When C8H5ClP4 in P-1, #2 is calculated with r2SCAN+D3(BJ), the heat of formation is 0.17 eV/atom.

We ran LDA on Mg3Y4Fe2 in P2/m and found that its D(E) averaged from about 0.2 eV below to about 0.2 eV above EF is 1.124 states/eV per atom, its spin polarisation near the Fermi level is -24.93 % and its maximum site-projected spin moment is 1.450 μ_B.

We ran HSE06 on Cd3MgS2Se2 in Cmmm, #65 and found that its calculated Eg is 0.58 eV.

We ran MACE-MPA-0 (machine-learned potential) on Ca8Bi3SbO2 in Amm2, #38 and found that its Voigt–Reuss–Hill shear modulus is 31.66 GPa, its E_VRH is 76.57 GPa, its Voigt-Reuss-Hill Poisson ratio ν_VRH is 0.209, its longitudinal wave speed cL in a polycrystal is 4.230 km/s, its transverse acoustic velocity vT in polycrystalline form is 2.565 km/s and its Debye temperature (elastic) is 280.8 K.